Simulation summary

We ran DD-PBE0 on HSE06 geometries on Rh at an interstitial site (Rhᵢ) in 4H-SiC (4H polytype, charge +1, spin 1, about C3v symmetry, nucleus: Si with 4 C at 1.86 to 1.95 Å and 1 Rh at 2.57 Å, 2.57 Å from the atom with the most spin, mean of 3 alike) (remark: the ground state is unsure; the isotropic part lacks core polarization) and found that its isotropic ²⁹Si hyperfine coupling a is -12.3 MHz and its axial ²⁹Si hyperfine coupling b (A∥ = a + 2b) is 0.79 MHz.